First-principles data

Compound  Space group  System  Theory  Remark  Result
SnZnGe2O6  R3  -  DFT (r2SCAN)  -  near-Fermi-level density of states (DOS, window half-width ≈ 0.4 eV) 0.115 states/eV per atom
Au1 Ge1 La1  P$\bar{6}$m2  -  DFT (r2SCAN)  -  a 4.434 Å; unit-cell parameter c 4.254 Å
Hf3Zr4N7  R3  -  hybrid DFT (HSE06)  -  near-Fermi-level density of states (DOS, window half-width ≈ 0.4 eV) 0.285 states/eV per atom
Al1 In2 Se3  P1  sheet, layer count 1  TM  -  conduction band minimum below the vacuum level 3.80 eV
Ge1 Sc2 Si1 V2  P4mm  neutral Sc$_{V}$ center, 24-atom cell, μ$_{i}$ = μ$_{i}$(pure element)  DFT (r2SCAN)  doubtful: the cells may be in different spin or electronic states, so their differences needn't come from the stated change  formation enthalpy 0.25 eV
scandium antimonide (11$\bar{2}$0) surface  P6$_{3}$/mmc  4.1 Å thick film  DFT (PBEsol)  -  conduction band minimum below the vacuum level 4.78 eV
alpha-beryllium bromide  -  Se$_{Br}$ center, 25% Se doping  PBEsol+D3  -  total spin magnetic moment of the cell 1 μ_B; maximum local spin moment 0.334 μ_B
Ba4 Ga1 O1 (110) surface  Pmn2$_{1}$  12.4 Å thick film  optB88-vdW  -  WF 1.12 eV
Fe2 Rh1 Ti1  F$\bar{4}$3m  -  DFT (PBEsol)  -  average volume per atom 12.7 Å^3/atom
Cs2TlAs  Amm2  -  MACE-MPA-0 (machine-learned potential)  -  Voigt–Reuss–Hill shear modulus 6.16 GPa; Hill Young's modulus E$_{H}$ 15.75 GPa; polycrystalline Poisson's ratio ν (Hill average) 0.279; polycrystalline longitudinal sound velocity 2.019 km s⁻¹; transverse elastic wave velocity in the polycrystal 1.117 km s⁻¹; elastic Debye temperature θ$_{D}$ 103.5 K
LaCu2Sb2S2O4  I4/mmm  neutral Sb vacancy, 44-atom cell, from the pure elements  PET-OMat-S (machine-learned potential)  doubtful: it includes the strain energy of another functional's geometry  formation enthalpy 2.65 eV
Ti1 Zn3 (0001) surface  P6$_{3}$/mmc  4.3 Å thick film  vdW-DF-C09  -  calculated band gap 0.00 eV
Ca1 O5 V2  Pmmn  Cr$_{V}$ center, site fraction 1/8  DFT (r2SCAN)  not the ground state  total spin magnetic moment of the cell 9 μ_B; maximum local spin moment 1.684 μ_B
Ag1 In1 Sn1  F$\bar{4}$3m  -  LAK  -  calculated band gap 0.00 eV
Al3 Ga1 In2 Se1 Te5  Cm  -  r2SCAN+D3(BJ)  -  hole effective mass m$_{h}$* harmonically averaged over directions 0.472 m₀; mixing energy relative to In$_{2}$Ga$_{4}$Te$_{5}$Se and In$_{2}$Al$_{4}$Te$_{5}$Se in the Cm structure -10.92 meV per atom
monoclinic wolframite scandium niobate  -  Hf$_{Sc}$ center, site fraction 1/4  DFT (r2SCAN)  -  total spin magnetic moment of the cell 1 μ_B; maximum local spin moment 0.430 μ_B